{"compound": "FeMo3", "space_group": "Pm-3n", "system": "on the lattice of V3Fe", "method": "r2SCAN", "spin polarisation near the Fermi level [%]": 14.17, "shear modulus (Hill average) [GPa]": 181.3, "Young's modulus (Hill average) [GPa]": 484.7, "elastic constant C11 [GPa]": 905.4, "elastic constant C12 [GPa]": 288.3, "elastic constant C44 [GPa]": 125.1}
{"compound": "Re5Sc", "space_group": "C2/m", "method": "PBEsol", "density of states within about 0.2 eV of the Fermi level [states/eV per atom]": 0.775, "shear modulus (Hill average) [GPa]": 125.2, "Young's modulus (Hill average) [GPa]": 329.4, "Poisson's ratio (Hill average)": 0.315, "longitudinal speed of sound in a polycrystal [km/s]": 5.088, "transverse speed of sound in a polycrystal [km/s]": 2.643}
{"compound": "Ga2IrFeLa", "space_group": "I-4m2", "system": "on the lattice of LaFeIrSi2", "method": "MS-PBEl", "net magnetic moment [μB per atom]": 0.31}
{"compound": "Au5Bi", "space_group": "P2/m", "method": "LDA (VWN)", "density of states within about 0.2 eV of the Fermi level [states/eV per atom]": 0.311}
{"compound": "SrB2PbS6", "space_group": "R-3", "method": "LAK", "remark": "doubtful", "mean electron effective mass [electron masses]": 0.73}
{"compound": "Ta2ZnC", "space_group": "R-3m", "method": "HSEsol+SOC", "calculated band gap [eV]": 0.00}
{"compound": "BiY2Te", "space_group": "Fd-3m", "method": "PBEsol", "volume [Å³ per atom]": 29.1}
{"compound": "Pb2ZnY", "space_group": "P4/nmm", "method": "r2SCAN", "calculated band gap [eV]": 0.00}